| crystal | symmetry | case | theory | remark | highest-frequency Γ mode without LO–TO splitting [cm^-1] |
|---|---|---|---|---|---|
| monoclinic Cl5HSi2 | P21/c, no. 14 | at 1.5 GPa | r2SCAN+D3(BJ) | without LO-TO splitting | 2307 |